First-principles data

According to PBEsol ΔSCF on r2SCAN+rVV10 geometries, an N atom (bonded to 2 H and N, and to Al of the surface) of intact adsorbed N2H4 on clean α-Al$_2$O$_3$(0001) (areal coverage of 0.73 per square nanometer) has an E$_B$(N 1s) (adsorbate-free surface E$_{vac}$ = 0, calibrated to one experimental line) of 407.19 eV.